Calculated properties

[r2SCAN+rVV10] Rh(111) on LaScO3(010) (orthorhombic perovskite structure): spacing = 1.67 Å
[r2SCAN+rVV10] Pb (111)/BeO (10−10): spacing = 3.11 Å
[r2SCAN+rVV10] In(101) on Mg-ended KMgF3(001) (cubic perovskite structure): spacing = 3.01 Å
[r2SCAN+rVV10] Zr(0001) on KBr(001) (rock salt structure): spacing = 3.12 Å
[r2SCAN+rVV10] Sb (01-12)/ML BiOBr junction: spacing = 3.453 Å
[r2SCAN+rVV10] Sn(100) on YOF(0001) (rhombohedral oxyfluoride structure): spacing = 2.98 Å
[r2SCAN+rVV10] Pb (001)/MgO (001): spacing = 3.28 Å
[r2SCAN+rVV10] Zn (0001)/KBr (001): spacing = 3.31 Å
[r2SCAN+rVV10] Au(111) on BiOCl(001) (matlockite structure): spacing = 2.99 Å
[r2SCAN+rVV10] Sb (0001)/α-cristobalite-type SiO2 (001): spacing = 2.70 Å
[r2SCAN+rVV10] Bi (01-12)/ML ZrS3 junction: spacing = 3.37 Å, change of vacuum level on adding the sheet = 0.687 eV
[r2SCAN+rVV10] Tl (0001)/MgCO3 (10−14): spacing = 2.85 Å